Computed values

cubic gallium(III) arsenide, iridium interstitial defect, M_tot = 1 μ_B at q = +2, M_tot = 2 μ_B at q = +1; HISS (remark: the spin is unsure; this method missed its lab check); (+2/+1) level relative to the valence band maximum 0.16 eV; (+2/+1) level's depth below the conduction band minimum 1.56 eV
substitutional Zn on the W site in freestanding 2H-WS₂ monolayer; r²SCAN+rVV10 (remark: such values missed their lab check); (+1/0) level relative to the valence band maximum 0.12 eV; (+1/0) level's depth below the conduction band minimum 1.86 eV; ε(+1/0) vs. vacuum -5.84 eV; (0/-1) level relative to the valence band maximum 1.08 eV; (0/-1) level's depth below the conduction band minimum 0.90 eV; ε(0/-1) vs. vacuum -4.88 eV